compound & case & method & remark & result \\
\hline
hydrogenation of the surface acac ligand to Hacac* by N$_{2}$H$_{4}$*, leaving NH$_{2}$NH*, on Ru(0001) & Hacac: acetylacetone (enol), acac: acetylacetonate & non-spin-polarized r2SCAN+rVV10//rev-vdW-DF2 & the same calculation in rev-vdW-DF2 missed its lab check; these minima needn't be the lowest & forward barrier from the local minimum just before the transition state 0.455 eV; reverse barrier from the local minimum just after the transition state 0.039 eV \\
InGaZnO$_{4}$ in the amorphous state & O atom (neighbours Zn at 1.89 Å (which has 4 O), Zn at 2.03 Å (4 O), Zn at 2.04 Å (3 O), In at 2.45 Å (6 O); 2.59 Å from the defect) at an O vacancy (charge 0; the missing O was bonded to 1 In and 3 Zn; nearest metals Zn at 1.6 Å, Zn at 1.8 Å, In at 1.9 Å, Zn at 2.5 Å and Ga at 3.3 Å) & DFT (r2SCAN) & such values missed their lab check; a learned potential made the glass & quadrupole coupling C_Q of ¹⁷O -2.15 MHz; field-gradient asymmetry η 0.80 \\
aluminum- and silicon-doped Pca2_1 ZrO$_{2}$ with the two dopants on 12.5% and 6.25% of the cation sites respectively and 3.12% of the O sites vacant for charge compensation & unstressed, disorder represented by a single Zr$_{26}$Al$_{4}$Si$_{2}$O$_{62}$ quasirandom cell & r2SCAN+rVV10 & not checked against measurements; the polar phase is strongly distorted & lattice constant a 5.263 Å; lattice constant b 5.004 Å; lattice constant c 5.027 Å \\
Ni adatom on freestanding pristine 1H-WSe$_{2}$ monolayer, biaxially stretched by 4% & - & rev-vdW-DF2 on r2SCAN+rVV10 geometries & not checked against measurements & barrier to pass through the sheet from where it lands 0.89 eV \\